Simulation summary

Nb4N3 (I4/mmm), Bi migration by the vacancy mechanism, on Nb's site, paired with a vacancy of Nb / r²SCAN / Bader atomic charge of bismuth in the transition-state configuration: 0.15 e / magnetic moment of Bi at the transition state: 0 Bohr magnetons / V_rel (saddle point): 10.3 Å3 / shortest Bi-N interatomic distance at the saddle point: 2.53 Å / shortest Bi-Nb interatomic distance at the saddle point: 2.72 Å
CNTi2 (I4_1/amd), substitutional Bi impurity at the N site, alloy with ordered site occupancies / r²SCAN / QTAIM atomic charge q(Bi): -0.58 e / magnetic moment on the Bi atom: 0 Bohr magnetons / defect relaxation volume: 24.8 Å3 / closest Bi-Ti contact: 2.45 Å / closest Bi-C contact: 3.05 Å / closest Bi-N contact: 3.07 Å